Computed values

Within r2SCAN+rVV10, ZnInGaTeSe$_3$ (space group P1) is found to have a formation energy of -0.7 eV per atom. SrCo$_3$O$_6$ (space group C2/m) was studied in r2SCAN+U, where its formation energy equals -1.6 eV per atom. Within r²SCAN, V$_2$Ru$_3$Rh$_3$ (space group Pmmm) is found to have a formation energy of -0.3 eV per atom. V$_7$Ni$_6$ (space group R$\bar{3}$m) was studied in r²SCAN, where its formation energy equals -0.2 eV per atom. Within r²SCAN, Hf$_3$Co$_2$Zn (space group P4/mmm) is found to have a formation energy of -0.3 eV per atom. Ba₂YMn₃O₇ (space group Pmmm, no. 47) was studied in r2SCAN+U, where its formation energy equals -2.7 eV per atom. Within r²SCAN, YPdAl$_6$ (space group P4/mmm) is found to have a formation energy of -0.5 eV per atom. MgAuAs (space group P6$_3$/mmc) was studied in r²SCAN, where its formation energy equals -0.3 eV per atom. LiIn$_2$NpCl$_6$ (space group C2/m) was studied in r2SCAN+U, where its formation energy equals -1.7 eV per atom. C20H28N4NiO14 (space group P-1) was studied in r2SCAN+rVV10, where its formation energy equals -0.6 eV per atom. TiPtZn (space group P-3m1) was studied in r²SCAN, where its formation energy equals -0.8 eV per atom. CsLiHgTe2 (space group I-4m2) was studied in r2SCAN+rVV10, where its formation energy equals -0.9 eV per atom. CsLiCd$_2$Cl$_6$ (space group C2/c) was studied in r2SCAN+rVV10, where its formation energy equals -1.7 eV per atom. Within r²SCAN, Y2NiCu (space group P21/m) is found to have a formation energy of -0.3 eV per atom. Au2ZrAl (space group Fm-3m) was studied in r²SCAN, where its formation energy equals -0.6 eV per atom. Ba$_2$Au$_4$Ge$_3$Bi (space group P$\bar{4}$m2) was studied in r²SCAN, where its formation energy equals -0.5 eV per atom. Within r²SCAN, Li$_2$PbGeSe$_4$ (space group Cm) is found to have a formation energy of -0.9 eV per atom. Mn2Fe4Al2C (space group P4/mmm) was studied in r²SCAN, where its formation energy equals -0.1 eV per atom. Ce$_2$(CN$_2$)NBr (space group Cmmm) was studied in r²SCAN, where its formation energy equals -1.5 eV per atom. CsKGa2Cl8 (space group R-3) was studied in r2SCAN+rVV10, where its formation energy equals -1.8 eV per atom. VFeRh$_2$ (space group I4/mmm) was studied in r²SCAN, where its formation energy equals -0.3 eV per atom. C$_2$H$_6$N$_3$O$_4$PS (space group Cc) was studied in r2SCAN+rVV10, where its formation energy equals -0.8 eV per atom. AgBiGe$_2$Se$_6$ (space group C2/c) was studied in r2SCAN+rVV10, where its formation energy equals -0.3 eV per atom. FeGe2 (space group I4/mcm) was studied in r²SCAN, where its formation energy equals 0.1 eV per atom. Within r2SCAN+rVV10, (NH$_4$)$_2$Cu(PO$_3$F)$_2$·2H$_2$O (space group C2/m) is found to have a formation energy of -1.4 eV per atom. Ca2Pd3Sb (space group R-3m) was studied in r²SCAN, where its formation energy equals -0.8 eV per atom. Within r²SCAN, Zr$_5$AuBi$_3$ (space group P6$_3$/mcm) is found to have a formation energy of -0.6 eV per atom. Within r²SCAN, IrCu$_5$ (space group C2/m) is found to have a formation energy of 0.1 eV per atom. K$_2$CrRh$_2$S$_6$ (space group C2/m) was studied in r²SCAN, where its formation energy equals -0.9 eV per atom. NaPb2CeS4 (space group P2/m) was studied in r2SCAN+rVV10, where its formation energy equals -1.3 eV per atom. Within r²SCAN, BaAsF$_5$ (space group P$\bar{1}$) is found to have a formation energy of -3.1 eV per atom. Within r²SCAN, Li2AcPuF8 (space group I-4) is found to have a formation energy of -3.9 eV per atom.